Simulation summary

ZnFe2MnN (No. 123) was studied in r2SCAN, where its unit-cell edge length a equals 3.771 angstrom, its c equals 4.018 angstrom, its ρ equals 7.150 g/cm³, its average nearest-neighbor distance ⟨dNN⟩ equals 2.066 angstrom and its average bond length from Zn to its 12 closest atoms equals 2.726 angstrom.